With r2SCAN + T-matrix and Boltzmann transport, we obtain for the point defect $\mathrm{Mn_{Sn}}$ in rutile SnO$_2$ (P4$_2$/mnm, tetragonal) (defect conc. 1E20/cm³, zero charge, 3 unpaired e⁻, directional avg.) (remark: this method missed its lab check; leaves out scattering by the defect's spin or reorientation) a lattice thermal conductivity (LTC) at T = 200 K of 64.4 W/m·K, a lattice thermal conductivity (LTC) at T = 400 K of 29.8 W/m·K and a lattice thermal conductivity (LTC) at T = 600 K of 19.4 W/m·K. With HSE06 (partly with r2SCAN force constants) + T-matrix and Boltzmann transport, we obtain for the point defect $\mathrm{Na_{Ge}}$ in diamond-cubic Ge (1E20 defects/cm3 of charge -3, Na shifted off its lattice site (interstitial-like, adjacent vacancy), phonon scattering by carriers not included) (remark: the same calculation in r2SCAN missed its lab check on dopants that give free carriers; from a small supercell, whose images affect the defect strongly; rough, as an atom is too loosely held to be harmonic) a lattice thermal conductivity (LTC) at T = 200 K of 34.3 W/m·K, a lattice thermal conductivity (LTC) at T = 400 K of 21.6 W/m·K and a lattice thermal conductivity (LTC) at T = 600 K of 16.3 W/m·K. Calculations on a vacancy on Se's site in zinc-blende ZnSe (F-43m) (charge +2, no free-carrier scattering, 1e20 defects/cm³) with PBEsol (partly with r2SCAN force constants) + T-matrix and Boltzmann transport (remark: the same calculation in r2SCAN missed its lab check on dopants that give free carriers; the defect's scattering is probably a little low; a lower structure may have been missed; this charge state may not be the stable one) yield a lattice thermal conductivity (LTC) at T = 200 K of 12.5 W/m·K, a lattice thermal conductivity (LTC) at T = 400 K of 7.45 W/m·K and a lattice thermal conductivity (LTC) at T = 600 K of 5.28 W/m·K. With r2SCAN + T-matrix and Boltzmann transport, we obtain for the point defect $\mathrm{B_{i}}$ in zinc-blende GaP (q = +1, defect density 1×10²⁰ cm⁻³, without phonon-carrier scattering) (remark: this method missed its lab check on dopants that give free carriers; the defect's scattering is probably a little low) a lattice thermal conductivity (LTC) at T = 200 K of 41.0 W/m·K, a lattice thermal conductivity (LTC) at T = 400 K of 23.4 W/m·K and a lattice thermal conductivity (LTC) at T = 600 K of 17.0 W/m·K. Calculations on the point defect $\mathrm{W_{Ga}}$ in alpha-Ga$_2$O$_3$ (defects of charge +3 at 1×10²⁰ cm⁻³, no scattering by free electrons or holes, mean over crystal directions) with HSE06 (partly with r2SCAN force constants) + T-matrix and Boltzmann transport (remark: the same calculation in r2SCAN missed its lab check on dopants that give free carriers; the defect's scattering is probably a little low) yield a lattice thermal conductivity (LTC) at T = 200 K of 16.7 W/m·K, a lattice thermal conductivity (LTC) at T = 400 K of 8.71 W/m·K and a lattice thermal conductivity (LTC) at T = 600 K of 6.10 W/m·K. With HSE06 (partly with r2SCAN force constants) + T-matrix and Boltzmann transport, we obtain for the point defect $\mathrm{Na_{C}}$ in 3C-SiC (F$\bar{4}$3m, cubic) (1×10²⁰ defects per cm³ in the +2 charge state, 1 unpaired spin each, Na displaced from the lattice site, without phonon-carrier scattering) (remark: the same calculation in r2SCAN missed its lab check on dopants that give free carriers; the defect's scattering is probably a little low; leaves out scattering by the defect's spin or reorientation; from a small supercell, whose images affect the defect strongly; rough, as an atom is too loosely held to be harmonic) a lattice thermal conductivity (LTC) at T = 200 K of 234 W/m·K, a lattice thermal conductivity (LTC) at T = 400 K of 153 W/m·K and a lattice thermal conductivity (LTC) at T = 600 K of 116 W/m·K. With r2SCAN + T-matrix and Boltzmann transport, we obtain for the point defect $\mathrm{Ag_{Zn}}$ in ZnInGaO$_4$ (R3m, rhombohedral) (ordered approximant, 1e20 defects/cc, each with charge +1, excl. free-carrier scattering, directional avg.) (remark: this method missed its lab check on dopants that give free carriers; the defect's scattering is probably a little low; the real, disordered material conducts heat much less well) a lattice thermal conductivity (LTC) at T = 200 K of 29.0 W/m·K, a lattice thermal conductivity (LTC) at T = 400 K of 13.5 W/m·K and a lattice thermal conductivity (LTC) at T = 600 K of 8.92 W/m·K. With PBEsol (partly with r2SCAN force constants) + T-matrix and Boltzmann transport, we obtain for the point defect $\mathrm{F_{i}}$ in sapphire (Al$_2$O$_3$) (defects of charge +1 at 1×10²⁰ cm⁻³, no scattering by free electrons or holes, mean over crystal directions) (remark: the same calculation in r2SCAN missed its lab check on dopants that give free carriers; the defect's scattering is probably a little low; may not be converged in the phonon mesh) a lattice thermal conductivity (LTC) at T = 200 K of 44.9 W/m·K, a lattice thermal conductivity (LTC) at T = 400 K of 20.7 W/m·K and a lattice thermal conductivity (LTC) at T = 600 K of 14.1 W/m·K. Calculations on the point defect $\mathrm{Co_{Ga}}$ in wurtzite GaN (defects of charge +2 at 1×10²⁰ cm⁻³, no scattering by free electrons or holes, mean over crystal directions) with HSE06 (partly with r2SCAN force constants) + T-matrix and Boltzmann transport (remark: the same calculation in r2SCAN missed its lab check on dopants that give free carriers; the defect's scattering is probably a little low; the change in the bonds probably reaches beyond the atoms calculated; from a small supercell, whose images affect the defect strongly) yield a lattice thermal conductivity (LTC) at T = 200 K of 265 W/m·K, a lattice thermal conductivity (LTC) at T = 400 K of 117 W/m·K and a lattice thermal conductivity (LTC) at T = 600 K of 77.6 W/m·K. Calculations on the point defect $\mathrm{Co_{C}}$ in diamond (C) (q = -2, S = 3/2, without phonon–carrier scattering, n$_{def}$ = 1×10²⁰ cm⁻³) with HSE06 (partly with r2SCAN force constants) + T-matrix and Boltzmann transport (remark: the same calculation in r2SCAN missed its lab check on dopants that give free carriers; leaves out scattering by the defect's spin or reorientation; from a small supercell, whose images affect the defect strongly) yield a lattice thermal conductivity (LTC) at T = 200 K of 1100 W/m·K, a lattice thermal conductivity (LTC) at T = 400 K of 532 W/m·K and a lattice thermal conductivity (LTC) at T = 600 K of 454 W/m·K. Calculations on potassium incorporated on the zinc sublattice in B4 OZn (charge -1, no free-carrier scattering, 1e20 defects/cm³, averaged over directions) with PBEsol (partly with r2SCAN force constants) + T-matrix and Boltzmann transport (remark: the same calculation in r2SCAN missed its lab check on dopants that give free carriers; the defect's scattering is probably a little low) yield a lattice thermal conductivity (LTC) at T = 200 K of 43.4 W/m·K, a lattice thermal conductivity (LTC) at T = 400 K of 22.5 W/m·K and a lattice thermal conductivity (LTC) at T = 600 K of 14.8 W/m·K. Calculations on Cd on In's site in bixbyite In2O3 (Ia-3) (C2-symmetric In site, charge -1, no free-carrier scattering, 1e20 defects/cm³) with r2SCAN + T-matrix and Boltzmann transport (remark: this method missed its lab check on dopants that give free carriers; the defect's scattering is probably a little low) yield a lattice thermal conductivity (LTC) at T = 200 K of 21.9 W/m·K, a lattice thermal conductivity (LTC) at T = 400 K of 9.40 W/m·K and a lattice thermal conductivity (LTC) at T = 600 K of 6.24 W/m·K. Calculations on the point defect $\mathrm{N_{i}}$ in zinc-blende Ge$_{0.5}$Si$_{0.5}$ (ordered model, q = +1, n$_{def}$ = 1×10²⁰ cm⁻³, without phonon-carrier scattering) with r2SCAN + T-matrix and Boltzmann transport (remark: this method missed its lab check on dopants that give free carriers; rough, as its electronic state depends on the k-points; the real, disordered material conducts heat much less well) yield a lattice thermal conductivity (LTC) at T = 200 K of 54.5 W/m·K, a lattice thermal conductivity (LTC) at T = 400 K of 33.8 W/m·K and a lattice thermal conductivity (LTC) at T = 600 K of 26.2 W/m·K. Calculations on the point defect $\mathrm{Co_{Al}}$ in wurtzite AlN (P6$_3$mc, hexagonal) (defects of charge +2 at 1×10²⁰ cm⁻³, no scattering by free electrons or holes, mean over crystal directions) with r2SCAN + T-matrix and Boltzmann transport (remark: this method missed its lab check on dopants that give free carriers; the defect's scattering is probably a little low) yield a lattice thermal conductivity (LTC) at T = 200 K of 288 W/m·K, a lattice thermal conductivity (LTC) at T = 400 K of 133 W/m·K and a lattice thermal conductivity (LTC) at T = 600 K of 91.2 W/m·K. With r2SCAN + T-matrix and Boltzmann transport, we obtain for the point defect $\mathrm{P_{Si}}$ in β-Si$_3$N$_4$ (P6$_3$/m, hexagonal) (defect charge -3, off-center P resembling an interstitial next to a vacancy, scattering by free carriers excluded, 1e20 defects per cm³, mean over crystal directions) (remark: this method missed its lab check on dopants that give free carriers; the defect's scattering is probably a little low; may not be converged in the phonon mesh; this method makes the pure crystal's conductivity far too high) a lattice thermal conductivity (LTC) at T = 200 K of 126 W/m·K, a lattice thermal conductivity (LTC) at T = 400 K of 65.4 W/m·K and a lattice thermal conductivity (LTC) at T = 600 K of 46.9 W/m·K. Calculations on the point defect $\mathrm{B_{In}}$ in hexagonal InN (charge +1, 1 unpaired electron, B relaxed off-site, free carriers not scattering phonons, 1e20 cm⁻³ defects, average over directions) with HSE06 (partly with r2SCAN force constants) + T-matrix and Boltzmann transport (remark: the same calculation in r2SCAN missed its lab check on dopants that give free carriers; the defect's scattering is probably a little low; leaves out scattering by the defect's spin or reorientation; from a small supercell, whose images affect the defect strongly) yield a lattice thermal conductivity (LTC) at T = 200 K of 68.9 W/m·K, a lattice thermal conductivity (LTC) at T = 400 K of 40.2 W/m·K and a lattice thermal conductivity (LTC) at T = 600 K of 29.4 W/m·K.